carbon-depositing step CCN* → CN* + C* on mixed aluminum/rhodium-terminated RhAl(110) by optB88-vdW//rev-vdW-DF2 (remark: not checked against measurements) => reaction energy relative to isolated adsorbed species, without coadsorbate interactions 0.36 eV
amorphous Si3N4 surface with 4.3 NH2 nm⁻² and 4.3 NH nm⁻², inhibitor layer of CF3C2H4SH (bound by CF3C2H4SH + NH2* → C3H4SF3* + NH3), 1.16 nm² of surface per supercell by HSE06-D3(BJ)//r2SCAN+rVV10 (remark: r2SCAN+rVV10 missed its lab check on layers' densities and losses; one patch of a glass that a learned potential made; the slab has a lower form; this layer may not form) => mean reaction energy of the molecules added between 0 and 0.9 per nm² -0.56 eV, mean reaction energy of the molecules added between 0.9 and 1.7 per nm² -0.45 eV, mean reaction energy of the molecules added between 1.7 and 2.6 per nm² -0.47 eV, mean reaction energy of the molecules added between 2.6 and 3.4 per nm² -0.06 eV, mean reaction energy of the molecules added between 3.4 and 4.3 per nm² 0.50 eV
densified amorphous SiO2, one CH4 molecule, at one cell's bottleneck, in a ring of 7 Si and 7 O atoms, centred 1.84 Å from the nearest atom of the undisturbed glass, closest contact H to O 1.99 Å, at the transition state by r2SCAN+rVV10 (remark: the glass is a bond-switching model) => highest harmonic eigenfrequency of the guest with the glass immobilised 3310 cm-1, 2nd highest guest harmonic frequency in the frozen-host approximation 3250 cm-1, 3rd highest harmonic vibrational wavenumber of the guest in the rigid glass 3220 cm-1, rigid-host harmonic frequency ω of guest mode 4 (in descending order of frequency) 3110 cm-1, rigid-host harmonic frequency ω of guest mode 5 (in descending order of frequency) 1620 cm-1, rigid-host harmonic frequency ω of guest mode 6 (in descending order of frequency) 1610 cm-1
R3m InGaZnO4 with 11.1% of the Ga atoms replaced by Ta (1.4×10²¹ cm⁻³), non-SOC calculation, crystal with distinct Ga and Zn layers, ordered array of charge-neutral dopants, undoped lattice constants from r2SCAN by r2SCAN meta-GGA (remark: not checked against measurements) => cell volume times rms matrix element of the dopant potential between conduction states separated by 0.73 Å⁻¹ and lying 1.51 eV from the band edge 56 eV Å³
amorphous ternary oxide containing gallium and zinc in a mole ratio of 1 to 5, Zn atom (with a share of the trapped electrons; neighbours O at 1.96 and 2.01 Å; nearest metal Zn at 2.53 Å; 1.6 Å from the defect) at an O vacancy (charge 0; the missing O was bonded to 4 Zn; nearest metals Zn at 1.5 Å, Zn at 1.6 Å, Zn at 2.3 Å, Zn at 2.4 Å and Zn at 3.6 Å) by LAK ΔSCF on r2SCAN geometries (remark: not checked against measurements; a learned potential made the glass) => Zn 2p chemical shift in binding energy, referenced to the average of all Zn sites in the defect-free film 0.64 eV
adlayer of acac on Ru/Si-terminated CsCl-type RuSi(110), 1.7 nm² cell, acac: acetylacetonate by rev-vdW-DF2 (remark: not checked against measurements) => average formation energy ΔE_form per adsorbed species at 0.6 adsorbates/nm², with gaseous CH4, H2O and H2 as references 4.50 eV, average formation energy ΔE_form per adsorbed species at 1.2 adsorbates/nm², with gaseous CH4, H2O and H2 as references 4.45 eV, average formation energy ΔE_form per adsorbed species at 1.8 adsorbates/nm², with gaseous CH4, H2O and H2 as references 4.47 eV, average formation energy ΔE_form per adsorbed species at 2.4 adsorbates/nm², with gaseous CH4, H2O and H2 as references 4.52 eV, average formation energy ΔE_form per adsorbed species at 2.9 adsorbates/nm², with gaseous CH4, H2O and H2 as references 4.61 eV, average formation energy ΔE_form per adsorbed species at 3.5 adsorbates/nm², with gaseous CH4, H2O and H2 as references 4.88 eV
gaseous ICN, name: cyanogen iodide by PBE0-D3(BJ)//ωB97X-D3(BJ) (remark: not checked against measurements) => EA (vertical) 0.19 eV, adiabatic electron affinity (EA_a) 1.62 eV, VDE of the anion 3.43 eV
hafnium zirconate (HfZrO4) (P21, no. 4), Ta_{Hf} center, ordered phase of the alloy by r2SCAN with HSE06 band edges (remark: this method missed its lab check) => highest stable defect charge state 1 e, lowest stable charge state q -3 e
layer of O adatoms on the (111) surface of Rh, slab area 1.01 × 10⁻¹⁴ cm² per cell by harmonic free energies on r2SCAN+rVV10//rev-vdW-DF2 (remark: rough, and ignores reactions; a lower bound, as no denser layer was counted) => thermodynamic equilibrium coverage (T = 200 °C, p = 10 Pa O2) 15.9 per nm²
amorphous Al2O3 with 7.2 OH per nm², reaction Mo(CO)6 → Mo(CO)5* + CO at a full inhibitor layer of methanesulfonic acid (bound by MeSO3H + OH* → CH3SO3* + H2O; 3.6 per nm²), 1.11 nm² cell by optB88-vdW//r2SCAN+rVV10 (remark: not checked against measurements; an unconfirmed saddle; one patch of a glass that a learned potential made; the slab has a lower form) => apparent activation energy relative to the separated reactants 2.11 eV, activation energy from the adsorbed state 2.77 eV
polar orthorhombic (Pca21) Hf0.5Zr0.5O2 with Al on 3.12% of the cation sites and F on 1.56% of the anion sites, stress-free, one quasi-random Zr16Hf15AlO63F cell, single domain, axis 1 the long one and 3 along the polarization as counted from fluorite by r2SCAN+rVV10 => clamped-ion piezoelectric constant e33 0.61 C/m2, piezoelectric tensor component e33, internal-displacement contribution -2.13 C/m2, clamped-ion elastic constant C33 438 GPa
NiCl2 (10-14) surface, reaction Ni* + Cl* + CF3COOH(g) → Ni(CF3COO)* + HCl(g) at a top Ni atom (originally bonded to 5 Cl), periodic surface cell, 1.44 nm² in area by HSE06-D3(BJ)//r2SCAN+rVV10 (remark: not checked against measurements) => reaction energy of the ligand's uptake 0.48 eV
clean Cu(100), ordered monolayer of the phosphonic acid C12H27O3P (R-PO(OH)2 → RPO3H* + ½ H2, R = dodecyl), 1-molecule cell, 3.94 molecules/nm² by optB88-vdW on rev-vdW-DF2 geometries (remark: this kind of calculation missed its lab check; such changes were mostly too negative; noisy by about 0.05 eV) => work function change upon coating -1.31 eV
H2O on the bare tantalum (110) surface, coverage 0.81 per nm², reacted: split into OH (on Ta) and H (on Ta), 1 O-H bond opened by vdW-DF2 (remark: the same calculation in r2SCAN+rVV10 missed its lab check; other products may be lower) => energy change on reactive adsorption of the gas-phase molecule (negative if exothermic) -2.77 eV
fcc gold, vacancy-mediated platinum diffusion on the gold sublattice, path: the lowest for long-range travel by DFT (PBEsol) => migration energy ΔEm 1.22 eV
3C-SiC (F-43m), vacancy of C next to a vacancy of Si, 3C polytype, charge -1, spin 1/2, about Cs symmetry by HSE06 hybrid DFT => total spin population on the C atoms 0.96 electrons, total spin population on the Si atoms 0.04 electrons
the gas-phase reaction PH2Ph → PH2 + Ph by a collision-limit estimate on r2SCAN-D4//PBE0-D3(BJ) (remark: not checked against measurements; a structure keeps a stray imaginary mode) => log10(k∞,max/s⁻¹) at 200 °C -16.7, log10(k∞,max/s⁻¹) at 300 °C -10.7, log10(k∞,max/s⁻¹) at 400 °C -6.4
dissociation of COI2 into CI2 and O in the gas phase by r2SCAN-D4//ωB97X-D3(BJ) (remark: not checked against measurements) => bond cleavage energy at 0 K 7.45 eV
N in place of one W atom 1.5 Å below the W(100) surface, N relaxes off the site by RPBE on rescaled rev-vdW-DF2 geometries (remark: the same calculation in rev-vdW-DF2 missed its lab check on pure metals; metastable, as a structure with a displaced host atom lies over 1 eV lower) => energy change on replacing one tungsten atom with nitrogen drawn from gaseous NH3 less 3/2 H2, the removed atom going to solid tungsten 0.65 eV, energy of segregation from the corresponding site 4.6 Å deep to this site (negative if favorable) -2.64 eV
splitting of chemisorbed SiH2OCH3 into adsorbed SiHOCH3 and a hydrogen adatom on Si-terminated NbSi2(10-12) by harmonic transition-state theory on r2SCAN+rVV10//rev-vdW-DF2 (remark: the same calculation in rev-vdW-DF2 missed its lab check on barriers; the surface itself rearranges) => log10 of the forward rate coefficient in s⁻¹ at 200 °C 9.6, log10 of the forward rate coefficient in s⁻¹ at 300 °C 10.3, log10 of the forward rate coefficient in s⁻¹ at 400 °C 10.8, log10 of the reverse rate coefficient in s⁻¹ per surface site at 300 °C, for unit coverages of the reacting species 6.7
antiparallel bilayer of CdI2-type ZnCl2 on H-MoTe2 midway between AbA BaC and AbA CbA stacking, stacking listed bottom to top, anions in uppercase, layers strained to a common in-plane lattice constant by optB86b-vdW (remark: not checked against measurements) => potential step (top vacuum minus bottom vacuum) 121.6 mV
amorphous TiO2, reaction Ti-O + NH3 → Ti-NH2 + H-O of one molecule with one Ti-O bond, at one 1.92 Å bond picked as typical, with the attacked Ti bonded to 6 O, and the leaving O to 3 Ti at angles of 97° and 155° to the bond by PBE0-D3(BJ) on r2SCAN+rVV10 geometries (remark: barely checked against measurements; a learned potential made the glass; other bonds change too; probably about 0.2 eV too low, to judge by coupled cluster on molecules; the search is unsure in glasses with a metal; the attacked bond doesn't fully break) => TS energy (relative to the isolated molecule and bare glass) 1.98 eV, barrier height from the molecule's lowest-energy configuration adjacent to the bond 0.44 eV
amorphous In-Ga-Zn oxide (In:Ga:Zn = 4:2:3), O atom (neighbours Ga at 1.90 Å (which has 3 O), In at 2.07 Å (5 O), In at 2.33 Å (6 O), In at 2.40 Å (5 O); 2.42 Å from the defect) at an O vacancy (charge 0; the missing O was bonded to 2 In and 1 Ga; nearest metals Ga at 1.6 Å, In at 1.8 Å, In at 1.9 Å, In at 3.1 Å and Ga at 3.3 Å) by HSE06 ΔSCF on r2SCAN geometries (remark: not checked against measurements; a learned potential made the glass) => O 1s chemical shift in binding energy, referenced to the average of all O sites in the defect-free film 0.34 eV
clean TiN(100), reaction C6H6 → C6H5* + H* (by C-H scission, on the surface's metal atoms), 10 Pa gas pressure, 1.16 nm² cell by transition-state theory on optB88-vdW//r2SCAN+rVV10 (remark: r2SCAN+rVV10 missed its lab check on sticking probabilities; assumes that the H is carried off; its electronic state is in doubt) => common logarithm of the net per-site reaction rate in s⁻¹ at 150 °C, competition from other reactions ignored -10.6, common logarithm of the net per-site reaction rate in s⁻¹ at 250 °C, competition from other reactions ignored -8.2, common logarithm of the net per-site reaction rate in s⁻¹ at 350 °C, competition from other reactions ignored -6.6, common logarithm of the net per-site reaction rate in s⁻¹ at 450 °C, competition from other reactions ignored -5.4
the Al vacancy on Al/Sc-terminated L12 Al3Sc(111), ideal cut by RPBE + transition-state theory with r2SCAN vibrations (remark: the same calculation in r2SCAN missed its lab check on pure metals' adatoms) => log10 D of the defect itself, not weighted by its concentration, in cm²/s at 300 °C -11.3, common logarithm of the surface mass-transport product δD (cm³/s) in stoichiometric material at 100 °C -37.3, common logarithm of the surface mass-transport product δD (cm³/s) in stoichiometric material at 300 °C -27.4, common logarithm of the surface mass-transport product δD (cm³/s) in stoichiometric material at 400 °C -24.7
interstitial H near the Si(001)/Si4O5N2 interface, 0.9 Å from interface 1 into the Si, q = +1: bonded to 1 N, q = -1: bonded to 1 Si by HSE06 hybrid DFT (remark: one site in one model; its depth differs with its charge) => net spin magnetic moment in charge state +1 0.00 μ_B, H–N bond length, the shortest bond of the H atom, in charge state +1 1.034 angstrom, atomic charge of H in the intrinsic atomic orbital basis, charge state +1 0.33 e
gas-phase reaction NHCHCHNH → NHCHCNH + H by r2SCAN-D4//PBE0-D3(BJ) (remark: not checked against measurements) => ΔrH(298 K) 362.9 kJ mol⁻¹
gas-phase reaction PhEt → cyclo[C(CH2)CHCHCHCHCH] + CH3, PhEt: ethylbenzene by CCSD(T)//PBE0-D3(BJ) => ΔrH(298 K) 323.3 kJ mol⁻¹
adsorbed-state dissociation Ir(CH3NC(CH3)NCH2)* → Ir* + CH3NC(CH3)NCH2* on IrAl(110) terminated by both Al and Ir by RPBE//rev-vdW-DF2 (remark: the barrier may be too low, as DFT didn't follow the whole path) => forward barrier Ea,fwd, referenced to the adsorbed reactant 1.07 eV
free pair of neutral oxygen and tin atoms, lowest state found, impact parameter b = 0, vs. Ecm by scalar-relativistic MP2 (remark: not checked against measurements) => distance of closest approach at 1 eV 1.411 angstrom, distance of closest approach at 3 eV 1.374 angstrom, distance of closest approach at 10 eV 1.282 angstrom, distance of closest approach at 30 eV 1.136 angstrom, distance of closest approach at 100 eV 0.905 angstrom, distance of closest approach at 300 eV 0.678 angstrom
bixbyite In2O3(111) hydroxylated to 3.4 bridging OH groups per nm², band of the bend of OH bonded to three In (the higher in wavenumber of 2 such; one mode per cell) at the reacting site after the step O-H* + HfCl4 → O-HfCl3* + HCl, computational cell 1.8 nm² in area by r2SCAN+rVV10 (remark: such values missed their lab check in r2SCAN+rVV10; the product may have lower forms) => wave number (harmonic) 820 cm-1, harmonic wavenumber ν̃ of the deuterated analogue (D instead of H) 599 cm-1
CH3CHCH2* dissociation to CH3CHCH* and H* on the Mo/N termination of β-Mo2N(001) by RPBE//rev-vdW-DF2 => forward barrier Ea,fwd, referenced to the adsorbed reactant 0.52 eV, ETS − E(gas-phase reactant) 0.33 eV